Crystal, System, Method, Remark, Stable charge with the Fermi level at the VBM of monoclinic HfO2 [e], Stable charge with the Fermi level at the CBM of monoclinic HfO2 [e]
"near-interface V_O, monoclinic HfO₂(001) on amorphous SiO₂", "2.0 Å from interface 1 in a-SiO₂, coordinated by 2 Si", HSE, one site in one model; shallow levels aren't counted; a nearby site is lower; a lower state of another sort isn't counted, 2, 0.00